| Formula | Space group | Case | Functional | Remark | Result |
|---|---|---|---|---|---|
| Zn3Si | #194 | using the Cu3Si cell parameters | r2SCAN | - | mean nearest-neighbor separation 2.519 Å; mean distance between the zinc site and the 12 closest atoms 2.545 Å |
| GaPV2O8 | #12 | using the AlGaV2O8 cell parameters | r2SCAN | - | mean nearest-neighbor separation 1.718 Å; mean distance between the phosphorus site and the 6 closest atoms 1.728 Å |
| LaInSe2 | #166 | using the YInSe2 cell parameters | PBEsol | - | mean nearest-neighbor separation 2.978 Å; mean distance between the lanthanum site and the 6 closest atoms 2.935 Å |
| Na2CdSnSTe3 | Cm | on the lattice of Na2ZnSnSTe3 | PBEsol | - | mean nearest-neighbor separation 2.614 Å; mean first-shell distance ⟨R⟩ for the Cd site 2.536 Å |
| NbNi2 | #63 | ε_biax = +1.6% in the (001) plane, all other strains zero | r2SCAN | - | mean nearest-neighbor separation 2.555 Å; shortest Ni–neighbor distance in the first coordination shell 2.555 Å; longest Ni–neighbour distance in the first coordination sphere 2.969 Å |
| HfTi2Au2NiAl3 | #38 | using the HfTi2Rh2NiAl3 cell parameters | r2SCAN | - | mean nearest-neighbor separation 2.539 Å; mean distance between the gold site and the 9 closest atoms 2.718 Å |
| Ca2Os2Ge2C | #12 | [010]–[001] shear strain: +1.2% | r2SCAN | - | mean nearest-neighbor separation 2.271 Å; shortest Os–neighbor distance in the first coordination shell 1.867 Å; longest Os–neighbour distance in the first coordination sphere 1.867 Å |
| Mg4LaAg | #123 | using the Mg4ScAg cell parameters | r2SCAN | - | mean nearest-neighbor separation 2.946 Å; mean distance between the lanthanum site and the 12 closest atoms 3.351 Å |
| ordered LaCuGe0.5Si0.5 | #99 | using the La2Ru2GeSi cell parameters | r2SCAN | - | mean nearest-neighbor separation 2.706 Å; mean distance between the copper site and the 4 closest atoms 2.564 Å |
| BaCaPtO3 | C2/m | on the lattice of BaSrPtO3 | HSE06 | - | mean nearest-neighbor separation 2.190 Å; mean distance between the calcium site and the 7 closest atoms 2.567 Å |
| Hf4InGeN2 | #187 | using the Hf4InSnN2 cell parameters | r2SCAN | - | mean nearest-neighbor separation 2.458 Å; mean distance between the germanium site and the 12 closest atoms 3.060 Å |
| PbZn3STe3 | #160 | using the HgZn3STe3 cell parameters | r2SCAN | - | mean nearest-neighbor separation 2.542 Å; mean distance between the lead site and the 4 closest atoms 3.016 Å |
| ordered Cd0.2Mg0.8O | #119 | [001]–[100] shear strain: +2.25% | r2SCAN | - | mean nearest-neighbor separation 1.996 Å; shortest Mg–neighbor distance in the first coordination shell 1.969 Å; longest Mg–neighbour distance in the first coordination sphere 1.989 Å |
| LaLuCu2O2Te2 | #99 | using the LaLuCu2O2Se2 cell parameters | HSE06 | - | mean nearest-neighbor separation 2.402 Å; mean distance between the tellurium site and the 4 closest atoms 2.573 Å |
| MgAg2GeS4 | #111 | using the MgAg2SnS4 cell parameters | r2SCAN | - | mean nearest-neighbor separation 2.383 Å; mean distance between the germanium site and the 4 closest atoms 2.266 Å |
| monoclinic Ga2S3 | - | (001)-plane biaxial strain: +1.2% | r2SCAN | doubtful: two programs disagree under PBEsol | mean nearest-neighbor separation 2.250 Å; shortest Ga–neighbor distance in the first coordination shell 2.206 Å |